Simulation summary

Q: What does DFT-PBEsol give for NbIr in P2/m?
A: The lowest optical phonon frequency at Γ (imaginary shown as negative) is 86.74 1/cm.

Task: estimate the HISS result for RhNi$_2$Zn$_3$ in P4/mmm.
Answer: lowest optical phonon frequency at Γ (imaginary shown as negative) 116.4 1/cm